DFT results

C4H9NO2S (P-1)
functional: HSE06 hybrid DFT
calculated min. direct gap: 5.77 eV
calculated fundamental gap including spin–orbit effects: 5.63 eV